Simulation summary

beta-Hg3K2Ge2S8 by r2SCAN+rVV10 → rigidity modulus 12 GPa, modulus of elasticity in tension 31 GPa
IrMnNi2O6 (R3, #146) by DFT (r2SCAN) → density 7.83 g/cm3, formation energy with respect to competing phases 76 meV/atom, cohesive energy of the solid 4.99 eV per atom, DOS at EF 0.30 per eV per atom
cesium europium chloride (Pm-3m, #221) by r2SCAN+rVV10 → magnetization M 1.4 μB per atom
PtUTe (Imm2) by DFT (PBE) → density 13.30 g/cm3, formation energy with respect to competing phases 268 meV/atom, cohesive energy of the solid 5.18 eV per atom, DOS at EF 2.10 per eV per atom
Al3PS3 (Cm) by r2SCAN+rVV10 → density 2.33 g/cm3, formation energy with respect to competing phases 33 meV/atom, cohesive energy of the solid 4.51 eV per atom
Bi3Tm2Tl5Te10 (C2/m, #12) by a fit to the RPA's screening (on r2SCAN's bands) → inverse screening radius 1.14 Å⁻¹
NaAgMnTe2 (Fdd2) by r2SCANh → density 4.79 g/cm3
W4TaC5 (R-3m, #166), spin polarization neglected by DFT (r2SCAN) → formation energy per atom -0.2 eV per atom
SnIF (P4/nmm) by r2SCAN+rVV10 → formation energy per atom -1.4 eV per atom
Ir3CaB2 (P6/mmm, #191) by DFT (r2SCAN) → formation energy per atom -0.7 eV per atom
Ni2Li6N3 (Amm2, #38) by DFT (r2SCAN) → formation energy per atom -0.4 eV per atom
CdHg2Te3 (Cmc2_1, #36) by r2SCAN+rVV10 → calculated bandgap energy 0.1 eV
Bi2Tl3Br9 (P-3m1, #164) by DFT (PBE) → density 5.19 g/cm3, formation energy with respect to competing phases 38 meV/atom, cohesive energy of the solid 2.46 eV per atom
hafnium tetrafluoride (I4/mmm, #139) by r2SCAN+rVV10 → density 6.57 g/cm3, formation energy with respect to competing phases 145 meV/atom, cohesive energy of the solid 6.02 eV per atom [observed: HfF4 (C2/c): density 7.1 g/cm³, cohesive energy 5.97 eV per atom (heats of formation)]
thorium oxyfluoride (P-3c1, #165) by DFT (r2SCAN) → formation energy per atom -4.3 eV per atom [observed: ThOF2 (phase not stated): formation enthalpy -1663.8 kJ/mol (298 K)]
SnCr3C (Pm-3m, #221) by DFT (r2SCAN) → largest site-resolved magnetic moment 2.46 Bohr magnetons, magnetization 0.00 T, Fermi-level spin polarization magnitude 0.0 %, energy of the lowest non-ferromagnetic order relative to the ferromagnetic state -29.8 meV per magnetic atom
VNb2GeB4 (P-6m2, #187) by DFT (r2SCAN) → compression modulus 246 GPa
LuAsOBr (P-3m1, #164) by hybrid DFT (HSE06) → calculated bandgap energy 2.1 eV
BeNiMn2 (P4/mmm, #123) by r2SCAN+rVV10 → cell volume per atom 11 Å³ per atom
Hg2SrBaO4 (C2/m, #12) by HSEsol → cell volume per atom 21 Å³ per atom
LiFePdF6 (P42nm) by DFT (r2SCAN) → cell volume per atom 12 Å³ per atom
Zn2La (P6/mmm, #191) by DFT (PBE) → magnetization M 0.0 μB per atom
OsKO2F2 (P4/mbm, #127) by r2SCAN+rVV10 → maximum spin polarization of the current over all directions 0.0 %, largest altermagnetic band splitting 0.00 eV, average altermagnetic (AM) splitting of opposite-spin bands 0.000 eV
Cu2YBS4 (Ama2, #40) by DFT (PBE) → calculated bandgap energy 1.0 eV
ThMnCuSi2 (P42/mmc) by DFT (PBE) → density 8.02 g/cm3, formation energy with respect to competing phases 36 meV/atom, cohesive energy of the solid 5.13 eV per atom, DOS at EF 0.47 per eV per atom
Li7SbSi2O10 (C2/m) by hybrid DFT (HSE06) → calculated bandgap energy 5.8 eV
NiNpB4 (I4/mmm, #139) by DFT (r2SCAN) → cell volume per atom 10 Å³ per atom
Y2NBr2 (P-3m1, #164) by r2SCAN+rVV10 → magnetization M 0.0 μB per atom
HgLi2O2 (Fddd, #70) by DFT (r2SCAN) → calculated bandgap energy 2.7 eV
TaSCl (R3m) by DFT (r2SCAN) → density 6.85 g/cm3, formation energy with respect to competing phases 50 meV/atom, cohesive energy of the solid 5.40 eV per atom
YPd3Ga2 (P6/mmm) by DFT (r2SCAN) → formation energy per atom -0.8 eV per atom
VMnBr6 (R-3, #148) by r2SCAN+U+rVV10 → formation energy per atom -0.9 eV per atom